First-principles data

crystal  space group  case  functional  remark  result
the gas-phase dissociative ionization e⁻ + CF3CH2OH → OCH2CF3 + H⁺ + 2 e⁻  -  parent molecule: 2,2,2-trifluoroethanol  CCSD(T)//ωB97X-D3(BJ)  -  thermodynamic threshold (T = 0 K) 18.16 eV
pair of neutral H and Ta atoms in vacuum  -  μ < 0 if Ta is δ−, lowest-energy electronic solution found  scalar-relativistic r2SCAN  -  dipole at 1.3 Å internuclear separation 1.14 D; dipole at 1.4 Å internuclear separation 1.23 D
aqueous ligand substitution [ZnCl2(H2O)2] + Cl⁻ → [ZnCl3(H2O)]⁻ + H2O  -  -  r2SCAN-D4/SMD//B3LYP-D4 with no outer waters  the same calculation in ωB97M-V/SMD missed its lab check; the method's mean absolute error on like measurements is 8.8 log units  common logarithm of the equilibrium binding constant at 25 °C 8.8
MgO  Fm-3m  Se on O's site  HSE06  -  spectral width of the emission at room temperature (e⁻ capture, initial q = +1) 0.67 eV
a-GaZnO (Ga:Zn = 2:1)  -  O atom (bonded to 3 Ga; 2.94 Å from the defect) at an O vacancy (charge 0; the missing O was bonded to 3 Ga; nearest metals Ga at 1.4 Å, Ga at 1.6 Å, Ga at 2.3 Å, Ga at 3.4 Å and Zn at 3.4 Å)  LAK on r2SCAN geometries  such values missed their lab check; a learned potential made the glass  ¹⁷O C_Q 5.88 MHz
dissociative electron capture by gaseous Te(CF3)Cl to give Te(CF3)⁻ and atomic chlorine  -  -  r2SCAN-D4//ωB97X-D3(BJ)  not checked against measurements  thermodynamic threshold (T = 0 K) 0.03 eV
the aqueous cleavage of the Si-N bond of Si(OSiH3)2(OH)-NHSiH3 (a cluster model of silicon oxynitride) by HF with H3O⁺  -  3 further explicit waters, etchant at 1 mol/L, its parts already together, associative path  ωB97M-V/SMD//B3LYP-D4  this method missed its lab check; ωB97M-V's Si-N barriers are far below those from measured etch rates  effective activation Gibbs energy at 25 °C (maximum rise above the lowest preceding minimum, reactants included) 27.4 kJ mol⁻¹; base-10 logarithm of the per-bond Eyring rate in s⁻¹ at 25 °C and a pre-associated etchant concentration of 1 mol L⁻¹ 8.0
Mo3Al8  C2/m, no. 12  0.2 at% Mo above stoichiometry, axes chosen so that β = 101°  PBEsol + dilute-defect thermodynamics  the same calculation in r2SCAN missed its lab check on diffusion in compounds; a lower path may exist  total effective barrier to diffusion via V_Mo in the a direction at 300 °C, formation and migration included 7.11 eV; effective activation energy for diffusion along a via the Al antisite-vacancy pair at 300 °C (formation + migration) 11.49 eV; effective activation energy for diffusion along a via the Mo antisite-vacancy pair at 300 °C (formation + migration) 2.84 eV; total effective activation energy along a for diffusion by vacancy pairs (divacancies) at 300 °C, formation plus migration 7.52 eV; Q_eff (E_f + Em) for diffusion via Mo interstitials, ∥ a, 300 °C 4.92 eV